First-principles data

## otherwise H-covered Ge(110), reaction SiH2Cl* → SiH* + HCl(g) (elimination from an adsorbed fragment; the group's Cl leaves with one of its own H atoms) at two bonded surface atoms (Ge-SiH2Cl and Ge-H), 1.36 nm² cell
transition-state theory on ωB97M-V//r²SCAN+rVV10 with a CCSD(T) cluster correction results
remark: not checked against measurements; the products lie above the transition state
common logarithm of the reaction rate constant over the barrier (s⁻¹) at T = 300 °C: -13.9
common logarithm of the reaction rate constant over the barrier (s⁻¹) at T = 400 °C: -9.9
common logarithm of the reaction rate constant over the barrier (s⁻¹) at T = 500 °C: -6.9

## V2N (space group P-31m), neutral N vacancy, the lowest of the inequivalent N sites, removed N referred to the pure element
RPBE on rescaled r²SCAN geometries results
remark: not checked against measurements
defect formation enthalpy ΔHf: 2.9 eV

## amorphous In-Ga-Zn oxide (In:Ga:Zn = 2:1:1), nearest metal to an H on metal at an O vacancy holding one H (charge +1)
LAK ΔSCF on r²SCAN geometries results
remark: not checked against measurements; a learned potential made the glass; without the cell's charged background, about 0.2 eV higher per unit of positive charge
Ga 2p XPS binding-energy shift from the element's average in the defect-free film (mean over 7 Ga-occupied sites): 0.29 eV
Ga 2p BE shift vs. the defect-free film's Ga mean (lowest of 7 Ga sites): -0.11 eV
highest gallium 2p binding-energy shift among the 7 sites occupied by gallium, with that element's mean in the defect-free film taken as zero: 0.59 eV

## hydroxylated ZrO₂(1̄11) in the monoclinic phase, with 4.5 bridging OH/nm², reaction SiMe3(NMe2) → SiMe3* + NMe2* (SiMe3(NMe2) = (dimethylamino)trimethylsilane), 1.33 nm² supercell
HSE06-D3(BJ)//r²SCAN+rVV10 results
remark: r2SCAN+rVV10 missed its lab check on barriers; includes a rearrangement of the surface; the saddle may be that of another motion
reaction barrier from the adsorbed state: 1.31 eV